DFT results

DFT-PBEsol run on CrIr3 in Pmmn, orthorhombic finished: N(E) within ~0.2 eV of EF = 0.887 states/eV per atom, shear modulus (VRH average) = 202.5 GPa, Young's modulus (Voigt–Reuss–Hill average) = 513.1 GPa, νH = 0.267, polycrystalline longitudinal sound velocity = 5.706 km/s, transverse elastic wave velocity in the polycrystal = 3.217 km/s
DFT-HSE06 run on Sr2Bi2O2Te3 in C2/m, monoclinic, neutral Vac(O) center, relative to the pure elements, supercell of 27 atoms (remark: doubtful: it includes the strain energy of another functional's geometry) finished: ΔEf = 3.45 eV
OFR2 run on Al7P4As3 in Cm, monoclinic, C(As) center (site 1 of 3), substituted fraction x = 1/6 finished: calculated largest spacing between adjacent energy levels near the Fermi level = 1.356 eV, calculated highest occupied to lowest unoccupied eigenvalue gap = 0.000 eV
HISS run on Mo3Cr4(110) surface in I4/mmm, tetragonal, 10.5 Å thick finished: workfunction = 4.72 eV